When RhCo7 in #225 is calculated with GGA-PBEsol, the spin polarization near the Fermi level is -65.86 % and the maximum spin magnetic moment on a single atom is 1.873 Bohr magnetons. We ran DFT-LDA on Co2Sn3 in #116 (remark: doubtful) and found that its spin polarization near the Fermi level is -6.56 % and its maximum spin magnetic moment on a single atom is 0.385 Bohr magnetons. When FeCo3Pt in #11 (12 GPa) is calculated with GGA-PBEsol (remark: doubtful), the spin polarization near the Fermi level is -45.03 %. When Hf2VS6 in #148 (1 GPa) is calculated with r2SCAN+D3(BJ), the spin polarization near the Fermi level is 92.22 % and the maximum spin magnetic moment on a single atom is 1.209 Bohr magnetons. When FeSn2 (iron distannide) in #70 is calculated with r2SCAN+rVV10, the spin polarization near the Fermi level is -19.76 % and the maximum spin magnetic moment on a single atom is 2.634 Bohr magnetons. In the lab, FeSn2 (C16 (CuAl2 type), I4/mcm) shows an ordered moment of 1.64 μB (for Fe, 5 K). We ran DFT-LDA on FeZn6 in #225 (spin-polarized, FM) (remark: doubtful) and found that its spin polarization near the Fermi level is 10.80 %. When SrCa2Ni9 in R-3m is calculated with GGA-PBEsol, the spin polarization near the Fermi level is -29.34 % and the maximum spin magnetic moment on a single atom is 0.365 Bohr magnetons. When BaRhTeO6 in #149 is calculated with WC, the spin polarization near the Fermi level is -87.91 % and the maximum spin magnetic moment on a single atom is 0.580 Bohr magnetons. We ran SCAN+rVV10 on FePt6Ni in #123 (remark: doubtful) and found that its spin polarization near the Fermi level is -17.33 %. When MnFe8Pt2Pd in #38 ([001]–[010] shear strain: +6.75%) is calculated with r2SCAN+rVV10 (remark: not the ground state), the spin polarization near the Fermi level is -60.82 % and the maximum spin magnetic moment on a single atom is 3.854 Bohr magnetons. We ran GGA-PBEsol on LaIrCoO6 in P312 and found that its spin polarization near the Fermi level is 9.05 % and its maximum spin magnetic moment on a single atom is 0.780 Bohr magnetons. When KTlRuF6 in F-43m is calculated with DFT-LDA, the spin polarization near the Fermi level is -100 % and the maximum spin magnetic moment on a single atom is 1.436 Bohr magnetons. We ran r²SCAN on Ru3CoAgAl4 in #42 ((001) plane strained biaxially by +2.4%) and found that its spin polarization near the Fermi level is -9.98 %, its maximum spin magnetic moment on a single atom is 2.111 Bohr magnetons, its strain-induced change in total energy is 10.01 meV/atom and its average in-plane normal stress (+ tensile, − compressive) is 4.883 GPa. We ran GGA-PBEsol on LiUFe4As4 in Cmmm and found that its spin polarization near the Fermi level is 45.54 %, its Voigt–Reuss–Hill shear modulus is 55.47 GPa, its E_VRH is 146.7 GPa, its Poisson's ratio from the Hill-averaged bulk and shear moduli is 0.322, its longitudinal sound speed in the polycrystalline material is 4.948 km/s and its polycrystalline transverse sound velocity is 2.535 km/s. When MnCoPt2Ni2 in P2/m is calculated with GGA-PBEsol (remark: doubtful), the spin polarization near the Fermi level is -2.32 %. We ran r2SCAN+D3(BJ) on VPt3Se6Te2 in #156 and found that its spin polarization near the Fermi level is 52.82 % and its maximum spin magnetic moment on a single atom is 1.874 Bohr magnetons. We ran r2SCAN+rVV10 on Ti2MoTe6 in #12 and found that its spin polarization near the Fermi level is -3.12 % and its maximum spin magnetic moment on a single atom is 1.323 Bohr magnetons. When Cs2IrBr5 in #123 is calculated with r²SCAN (remark: doubtful), the spin polarization near the Fermi level is -42.47 % and the maximum spin magnetic moment on a single atom is 0.164 Bohr magnetons. When Al4MnPd5 in #123 is calculated with HSE (remark: not the ground state), the spin polarization near the Fermi level is -5.80 % and the maximum spin magnetic moment on a single atom is 4.513 Bohr magnetons. When Pd2Co3Pt2Ni in #119 ((100) plane strained biaxially by -0.75%) is calculated with HSE, the spin polarization near the Fermi level is -26.72 % and the maximum spin magnetic moment on a single atom is 2.540 Bohr magnetons. When TiNi4Cu5 in #123 (in the TiNi4Al5 lattice) is calculated with mBEEF, the spin polarization near the Fermi level is -30.67 % and the maximum spin magnetic moment on a single atom is 0.830 Bohr magnetons. We ran rVV10 on Nb2WVS8 in #25 (remark: doubtful) and found that its spin polarization near the Fermi level is -15.65 %. When Hf2MnAu9 in #123 is calculated with GGA-PBEsol, the spin polarization near the Fermi level is -16.74 % and the maximum spin magnetic moment on a single atom is 4.240 Bohr magnetons. When BaV3O8 in #12 ((001) plane strained biaxially by -1%) is calculated with BEEF-vdW, the spin polarization near the Fermi level is 90.81 % and the maximum spin magnetic moment on a single atom is 0.859 Bohr magnetons.